Computed values

BaCa$_2$Mg, (110) film, with a thickness of about 12 Å, orientation given in the ordered crystal's own axes by HSEsol → work function 2.68 eV
CrCo$_2$ in Cmcm by HSE06 → density of states within about 0.2 eV of the Fermi level 0.635 states/eV per atom
Ti2Ni2AlBi in I-42d, (110) surface, 4.1 Å film by r²SCAN (remark: doubtful: so small a gap may close between the k-points) → calculated band gap 0.05 eV
Ta$_2$Nb$_2$CN$_3$ in P$\bar{3}$m1 by GGA-PBEsol → density of states within about 0.4 eV of the Fermi level 0.368 states/eV per atom, shear modulus (Hill average) 146.5 GPa, Young's modulus (Hill average) 381.5 GPa, elastic constant C11 494.6 GPa, elastic constant C12 165.4 GPa, elastic constant C13 275.0 GPa
Zr$_2$NbRh in P4/mmm, iridium on the rhodium site, 1-in-8 replacement by r²SCAN → lattice constant a 3.311 Å, lattice constant c 6.902 Å, mean distance from the doped site to its 8 nearest neighbours 2.853 Å, change in volume per atom 0.046 %
MnNiSn in P6$_3$/mmc by PET-OMat-S (machine-learned potential) → elastic constant C44 29.57 GPa, Poisson's ratio (Hill average) 0.383, longitudinal speed of sound in a polycrystal 3.981 km/s, transverse speed of sound in a polycrystal 1.736 km/s, elastic Debye temperature 235.9 K
Y2Ir3PtSi4 in C222, Sn substituting for Si (site 3 of 3), 1 in 12 by HSE06 → substitution energy 1.50 eV
ZrMnPt$_2$ in I4/mmm, (100) facet, 10.0-Å-thick slab by HSE06 → net magnetic moment 1.08 μB per atom
ordered Mg$_{1.5}$Zn$_{1.5}$La in R3m, neutral zinc vacancy (site 1 of 3), 32-atom host supercell, chemical potentials taken from the elemental phases by PBEsol+D3(BJ) (remark: doubtful: it includes the strain energy of another functional's geometry) → formation energy 1.01 eV
Ra$_2$Sn in Fm$\bar{3}$m, (110) facet, 9.0-Å-thick slab by r²SCAN → mean distance to the nearest neighbour 3.680 Å, distance between the film's outermost nuclei 6.054 Å, shortest distance between two atoms 3.660 Å
Mo$_5$Ir$_4$Rh in P4/mmm, (110) facet, 5.8-Å-thick slab by HSE06 → density of states within about 0.2 eV of the Fermi level 0.775 states/eV per atom
TiPtSTe$_3$ in P3m1, neutral tellurium vacancy (site 2 of 3), 24-atom host supercell, chemical potentials taken from the elemental phases by r2SCAN+rVV10 (remark: doubtful: it includes the strain energy of another functional's geometry) → formation energy 1.52 eV
Sc$_2$PtSn in P4/mmm, (110) facet, 4.6-Å-thick slab by GGA-PBEsol → surface energy 1.09 J/m²
CdIn2Se4 in I-42m, neutral In vacancy (site 2 of 2), 28-atom cell, from the pure elements by SCAN+rVV10 (remark: doubtful: it includes the strain energy of another functional's geometry) → formation energy 4.09 eV
Cu$_8$Al, (100) film, thickness ≈ 8 Å, indexed as {110} in the underlying cubic cell, Co substituted for the outermost Cu by r²SCAN (remark: doubtful) → work function 4.23 eV
Ga9TeSe5S3 in P3, far pair by BEEF-vdW (remark: doubtful: it includes the strain energy of another functional's geometry) → interaction energy of the pair (negative for attraction) -0.098 eV
AuGeP$_2$ in I$\bar{4}$2d, (110) facet, 9.8-Å-thick slab by HSE06 → density of states within about 0.2 eV of the Fermi level 0.224 states/eV per atom
InAsS3, sheet by HSE06 → electron affinity 4.56 eV
K2ScRuO6 in Fm-3m, neutral Sc-on-K antisite defect, 40 atoms/cell by mBEEF → density of states within about 0.4 eV of the Fermi level 0.474 states/eV per atom
CaAg$_2$Ga in R$\bar{3}$m, (10$\bar{1}$0) facet, 7.8-Å-thick slab by GGA-PBEsol → density of states within about 0.2 eV of the Fermi level 0.579 states/eV per atom
ZrS$_2$I$_2$, sheet by HLE17 → ionization potential 7.65 eV
BaFeSi$_3$, (100) film, about 8 Å thick, orientation given in the ordered crystal's axes, with cobalt in place of the outermost iron by GGA-PBEsol → density of states within about 0.2 eV of the Fermi level 0.686 states/eV per atom
strontium stannate in Imma, titanium on the strontium site, 1-in-8 replacement by HSE06 → calculated widest gap near the Fermi level 1.873 eV, calculated gap between filled and empty levels 1.123 eV [observed: undoped SrSnO3 (Pnma): band gap 3.93 eV]
CaAu$_2$Zn$_5$ in Immm, (010) facet, 11.1-Å-thick slab by HSE06 → density of states within about 0.2 eV of the Fermi level 0.330 states/eV per atom
BSeS in P$\bar{1}$, antimony on the selenium site, 1-in-12 replacement by r2SCAN+D3(BJ) → substitution energy 1.23 eV
Y$_2$PTe in R3m, zirconium on the yttrium site (3-fold site), 1-in-14 replacement by r2SCAN+SOC (remark: doubtful: it includes the strain energy of another functional's geometry) → substitution energy 1.06 eV
Cs2CaCd2S4 in C2/m, (010) surface, 4.2 Å film by LDA → electron affinity 2.91 eV
PdCr2Te4 in I41/amd, Ni substituting for Cr, 1 in 8 by vdW-DF2 → density of states within about 0.4 eV of the Fermi level 0.496 states/eV per atom, spin polarisation near the Fermi level 18.38 %, net spin moment of the cell 18.09 μB, largest spin moment on one atom 2.780 μB
La$_6$IrCoPt$_2$ in R3, strontium on the lanthanum site (site 2 of 2), 1-in-24 replacement by r²SCAN → lattice constant a 7.273 Å, lattice constant c 20.01 Å, mean distance from the doped site to its 4 nearest neighbours 3.101 Å, change in volume per atom 0.162 %
MgCu$_2$SnTe$_4$ in I$\bar{4}$2m, hafnium on the tin site, 1-in-4 replacement by HSE06 → calculated widest gap near the Fermi level 1.197 eV, calculated gap between filled and empty levels 1.197 eV
HfPtGe in Pnma, neutral germanium vacancy, 24-atom host supercell, chemical potentials taken from the elemental phases by GGA-PBEsol → formation energy 2.36 eV
MnZnGa$_4$O$_8$ in F$\bar{4}$3m by rSCAN → largest spin moment on one atom 4.371 μB